1. amorphous HfO₂ with 6.7 OH groups/nm², C atom (bonded to 2 H, N and C; one of 2 alike) of intact adsorbed SiH3(NEt2), adsorbed at a surface density of 0.84 × 10¹⁴ per cm²: PBEsol ΔSCF on r2SCAN+rVV10 geometries (remark: its lab check passed, but had no case like this; one small patch, and a learned potential made the glass) C 1s BE (vs. E_vac of the adsorbate-free surface, one-point calibration to experiment) 290.34 eV
2. low-density amorphous InGaZnO₄ (4.75 g/cm³), O atom (bonded to 1 In and 3 Zn; 3.15 Å from the defect) at two interstitial H from a split H2 (charge 0; as one H on metal and a hydroxyl; the metals nearest to either H are Zn at 1.9 Å, In at 1.9 Å, Ga at 2.4 Å, In at 2.5 Å and Zn at 3.2 Å): LAK on r2SCAN geometries (remark: such values missed their lab check; a learned potential made the glass) ¹⁷O NMR quadrupolar coupling parameter C_Q 1.54 MHz
3. amorphous ternary oxide containing indium and zinc in a mole ratio of 1 to 1, O atom (bonded to 1 In and 3 Zn; 3.59 Å from the defect) at an O vacancy (charge +2; the missing O was bonded to 1 In and 2 Zn; nearest metals Zn at 2.0 Å, Zn at 2.1 Å, In at 2.2 Å, Zn at 3.4 Å and Zn at 3.6 Å): HSE06 on r2SCAN geometries (remark: such values missed their lab check; a learned potential made the glass) ¹⁷O NMR quadrupolar coupling parameter C_Q 3.43 MHz
4. reaction of Hf(CH₃O)₃I with HI to form Hf(CH₃O)₂I₂ and CH₃OH in the gas phase: transition-state theory with Eckart tunneling on PW6B95-D3(BJ)//ωB97X-D3(BJ) (remark: the same calculation in ωB97M-V missed its lab check on rates) log₁₀ of the rate coefficient in cm³ molecule⁻¹ s⁻¹ at 100 °C in the high-pressure limit -14.3, log₁₀ of the rate coefficient in cm³ molecule⁻¹ s⁻¹ at 200 °C in the high-pressure limit -14.2, log₁₀ of the rate coefficient in cm³ molecule⁻¹ s⁻¹ at 300 °C in the high-pressure limit -14.1, log₁₀ of the rate coefficient in cm³ molecule⁻¹ s⁻¹ at 400 °C in the high-pressure limit -14.0
5. Fe-doped 2H-WS₂ (P63/mmc) with 4.17% of W sites substituted (7.7×10²⁰ cm⁻³), bulk layered crystal, ordered array of neutral dopants, lattice fixed at undoped r2SCAN+rVV10, site symmetry -6m2, no SOC: LAK on r2SCAN+rVV10 geometries (remark: not checked against measurements; another form is close in energy, and other methods may prefer it; the valence band edge is ill-defined) mean energy of the second-lowest minority-spin iron d level in the conduction band above the valence band maximum 2.08 eV, lower band edge of the second-lowest Fe d minority-spin level in the CB above the VB edge 1.98 eV, top of the second-lowest minority-spin Fe d level in the conduction band above the valence band edge 2.15 eV, filling of the second-lowest minority-spin Fe d level in the conduction band 0.0 %, Fe site share of the second-lowest spin-minority Fe d resonance in the conduction band 45 %
6. the gas-phase dissociative electron attachment e⁻ + ScCl2(NMe2) → ScCl2⁻ + NMe2: B2GP-PLYP-D3(BJ)//ωB97X-D3(BJ) (remark: not checked against measurements) thermodynamic threshold energy at 0 K 2.49 eV
7. α-cristobalite SiO₂(101) with a single-silanol density of 4.9 nm⁻², band of the O-H stretch of OH bonded to Mg and Si (one mode per cell) at the reacting site after the step Mg-O-H* + HfCl4 → Mg-O-HfCl3* + HCl (earlier: MgCp2 binds at O-H and loses Cp as CpH, then H2O replaces the grafted group's Cp with OH, releasing CpH), cell covering 1.6 square nanometres: PBEsol (remark: the product may have lower forms) bond length averaged over the stretching bonds 0.979 Å
8. amorphous ternary oxide containing indium and zinc in a mole ratio of 1 to 5, Zn atom (bonded to 5 O at 2.05 to 2.19 Å), melt-quench model no. 4, without defects: LAK on r2SCAN geometries (remark: such values missed their lab check; a learned potential made the glass) ⁶⁷Zn NQCC (C_Q) 9.1 MHz
9. interstitial O near SiO₂ on polar Al₀.₂₅Ga₀.₇₅N faces, 2.4 Å into the Al0.25Ga0.75N from interface 2, the N face, (000-1), of Al0.25Ga0.75N against SiO2, bonded to 2 Al + 2 Ga at charge +2, bonded to 2 Al + 1 Ga at charge -2: r2SCAN (remark: one site in one model; a metastable level in HSE06; includes a wider rearrangement of the stack; not converged with the cell's size; an unsure charge correction; the same calculation in HSE06 missed its lab check) thermodynamic charge transition level ε(-1/-2) referenced to the Al₀.₂₅Ga₀.₇₅N valence band maximum 1.47 eV
10. amorphous ternary oxide containing gallium and zinc in a mole ratio of 5 to 1, O atom (bonded to 1 Ga and 2 Zn; 3.01 Å from the defect) at interstitial H (charge -1; as H on metal; nearest metals Ga at 1.6 Å, Zn at 2.0 Å, Ga at 3.1 Å, Zn at 3.1 Å and Zn at 3.2 Å): r2SCAN (remark: such values missed their lab check; a learned potential made the glass; usually not the lowest form at this charge; includes a lasting rearrangement of the glass) ¹⁷O NMR quadrupolar coupling parameter C_Q 4.86 MHz, quadrupolar asymmetry parameter η_Q 0.58
11. the aqueous cleavage of the Ge-Ge bond of GeH-Ge at a corner of a ten-atom cage cut from germanium and capped with H, as on a (111) face (a cluster model of germanium) by OH⁻, 3 further explicit waters, etchant at 1 mol/L, direct path with no adduct: LC-ωPBE-D3(BJ)/SMD//B3LYP-D4 (remark: this method missed its lab check; the change with temperature is unreliable; ωB97M-V's barriers for Ge and SiGe are far above those from measured etch rates) log10 k (Eyring, per bond, k in s⁻¹, 80 °C, 1 M etchant) -9.4
12. one H substituting for O in amorphous In-W-Zn oxide (In:W:Zn = 3:1:2): HSE06 (remark: a learned potential made the glass; not checked against measurements; the RPA puts such levels lower in energy; single trapped electrons weren't searched, and may be lower in hybrids; at some sites another trap is over 1 eV lower) transition energy E(+1/-1), standard deviation over sites 0.31 eV, std. dev. of ε(+1/-1) across sites, each charge state taken after any hop to lower energy 0.33 eV
13. HfF₄(100) surface, ligand transfer F* + BCl3 → Cl* + BFCl2, which hands Cl to a top Hf atom (originally bonded to 6 F; already with 2 Cl in place of as many F), simulation cell with a 1.52 nm² cross-section parallel to the surface: RPBE//r2SCAN+rVV10 (remark: not checked against measurements) E_ads before reaction (negative = bound) 0.25 eV
14. TiC [Fm-3m], interstitial F, most stable site, F takes a site of C and pushes that atom out, F next to 6 Ti and 1 C, host C displaced off the lattice sites, F taken from HF with release of H2: r2SCAN+rVV10 on rescaled r2SCAN geometries (remark: not checked against measurements) dissolution energy neglecting zero-point vibrations 1.92 eV, ZPE-corrected solution energy (ZPE from r2SCAN) 1.86 eV
15. Al(C₂H₅)₃* → Al(C₂H₅)₂* + C₂H₅* on Al-terminated θ-CuAl₂(001) with 6.2 preadsorbed I atoms per nm², 1.46 nm² of surface per periodic cell: RPBE//rev-vdW-DF2 energy of the activated complex relative to the reactant in the gas phase 2.17 eV
16. amorphous In-Ga-Zn oxide (In:Ga:Zn = 3:1:2), O atom (neighbours Zn at 1.98 Å (which has 4 O), Zn at 2.04 Å (4 O), In at 2.18 Å (5 O), In at 2.26 Å (5 O); 2.41 Å from the defect) at an O vacancy (charge +2; the missing O was bonded to 2 In and 1 Zn; nearest metals Zn at 2.2 Å, In at 2.6 Å, In at 2.6 Å, Zn at 2.9 Å and In at 3.1 Å): r2SCAN with a full core hole (remark: such values missed their lab check; a learned potential made the glass) defect-induced shift of the same atom's O K-edge onset 0.20 eV, shift in the center of gravity of the O K-edge absorption relative to the same atom without the defect -0.17 eV
17. N₂H₄* → 2 NH₂* on Rh(100): RPBE//rev-vdW-DF2 activation energy from the adsorbed reactant 0.36 eV, energy of the activated complex relative to the reactant in the gas phase -0.39 eV
18. interstitial Co in amorphous GeS₂, mean of per-cell minimum-energy sites: PBEsol on r2SCAN geometries (remark: not checked against measurements; a learned potential made the glass; the guest binds to a flaw of the glass in some cells; this method may prefer other sites; charge or spin leaves the guest in some cells; inside a band) transition level ε(+/0) measured from the VBM -0.03 eV
19. amorphous ternary oxide containing indium and gallium in a mole ratio of 1 to 5, Ga atom (bonded to 4 O at 1.81 to 1.94 Å), melt-quench model no. 5, without defects: LAK on r2SCAN geometries (remark: such values missed their lab check; a learned potential made the glass) ⁷¹Ga quadrupolar coupling constant C_Q 24.6 MHz
20. a shorted capacitor of tetragonal (P42/nmc) Hf0.5Zr0.5O2 (100) between O-ended IrO2(100) electrodes, 8 cation planes thick, ordered alloy, clamped to the polar phase's lattice, pseudocubic indices, fourfold axis in the plane along the polar phase's long axis, rutile IrO2 strained to fit the film, abrupt single-domain model: RPBE on r2SCAN+rVV10 geometries (remark: not checked against measurements; an electrode reconstructed) absolute value of the out-of-plane field E_z in the film 0.0 MV/cm
21. [Bi(C₂H₈NO)(OH)(H₂O)₅]³⁺(aq) + C₂H₇NO(aq) ⇌ [Bi(C₂H₆NO)(C₂H₈NO)(H₂O)₄]³⁺(aq) + 2 H₂O, ligand, in any protonation state: ethanolamine: ωB97M-V/C-PCM//B3LYP-D4 with no outer waters (remark: the same calculation in ωB97M-V/SMD missed its lab check) common logarithm of the equilibrium binding constant at 25 °C 11.1
22. the reaction Ir(hfac)(CO)2* → Ir(hfac)(CO)* + CO* on Ir(111) precovered with 4.3 C2H5 per nm², 1.61 nm² cell, hfac: hexafluoroacetylacetonate: rev-vdW-DF2 (remark: this method missed its lab check on clean surfaces' barriers) activation energy from the adsorbed reactant 0.29 eV, transition-state energy relative to that on the clean surface, both referenced to the gas phase 1.05 eV
23. gas-phase dissociative electron attachment e⁻ + Si(OMe)3(Me-amd) → Si(OMe)3⁻ + Me-amd, Me-amd: N,N'-dimethylacetamidinato: ωB97M-V//ωB97X-D3(BJ) (remark: not checked against measurements) thermodynamic threshold energy at 0 K 2.98 eV
24. zircon (ZrSiO₄), La-La pair (LaZr–LaZr), charge -1, spin 1/2, about Cs symmetry, nucleus: O with 1 Si at 1.62 Å and 2 La at 2.39 to 2.41 Å, with the most spin: HSE06 N_p↑ − N_p↓ in the atom's PAW sphere 0.369 electrons
25. amorphous ternary oxide containing indium and gallium in a mole ratio of 3 to 1, In atom (bonded to 5 O; 3.47 Å from the defect) at an O vacancy (charge +2; the missing O was bonded to 4 In; nearest metals In at 2.5 Å, In at 2.6 Å, In at 2.7 Å, In at 2.8 Å and Ga at 2.9 Å): LAK on r2SCAN geometries (remark: such values missed their lab check, which had only other elements; a learned potential made the glass) indium-115 quadrupolar coupling C_Q -144 MHz
26. cubic carbon [Fd-3m], S-Mg pair (SC–MgC), charge +1, spin 1/2, about C3v symmetry, nucleus: C with 3 C at 1.47 to 1.59 Å and 1 Mg at 1.82 Å, with the most spin, mean of 3 alike: PBEsol on HSE06 geometries ¹³C isotropic hyperfine parameter a_iso 21.4 MHz, b(¹³C) (where A∥ = a + 2b) 18.2 MHz, atomic spin population (Voronoi partitioning) 0.150 electrons
27. outward H diffusion at the (0001) surface of ferromagnetic Co, H adlayer at 10.5 atoms nm⁻², 5 per cell, its weakest-bound atom from the most stable site 2.15–4.3 Å deep to the most stable site no deeper than 2.15 Å, other adatoms left on the surface, no tunneling: RPBE + harmonic transition-state theory on rescaled rev-vdW-DF2 geometries and vibrations (remark: not checked against measurements) lg(k/s⁻¹) at 200 °C 6.3, lg(k/s⁻¹) at 300 °C 7.5, lg(k/s⁻¹) at 400 °C 8.3
28. gaseous RuH(CH3)CpBr(CO): ωB97X-D3(BJ) (remark: a species has a lower, rearranged form) dipole moment 5.98 D
29. (111) slab in vacuum with 5 cation layers cleaved from bulk cubic ZrO₂ (space group P-43m), -4.5% biaxial lattice strain, bare, symmetry enforced: r2SCAN on r2SCAN+rVV10 geometries (remark: not checked against measurements) relative energy of the identically strained bulk counterpart (unstrained monoclinic P21/c bulk taken as zero) 227.3 meV per cation
30. In-Ga-Zn oxide (amorphous, 4:1:1 metal atomic ratio), In atom (bonded to 7 O at 2.07 to 2.55 Å), melt-quench model no. 7, without defects: LAK on r2SCAN geometries (remark: such values missed their lab check, which had only other elements; a learned potential made the glass) indium-115 quadrupolar coupling C_Q -224 MHz
31. (110) surface of silicon with every outermost atom terminated by a single hydrogen atom, etch step (*Si)Si(OH)3 + H2O(g) + NH3(g) → *SiH + NH3(g) + Si(OH)4(g) (H2O breaking the last Si-Si back bond, with NH3 as the proton's relay; once the site has reacted with 2 H2O), computational cell spanning 1.25 nm² in the surface plane: r2SCAN+rVV10 (remark: the saddle covers only a later part of the step) zero-point correction to the activation barrier (from the start of the path) 0.06 eV, ZPE correction to E_TS (referenced to the separated reactants) 0.25 eV
32. anatase titania [I4₁/amd], Ni on the Ti site (NiTi), charge -2, spin 1, about D2d symmetry, nucleus: Ni with 6 O at 2.01 to 2.09 Å, part of the defect and with the most spin: PBEsol on HSE06 geometries (remark: not checked against measurements) eQV_zz/h for ⁶¹Ni -0.13 MHz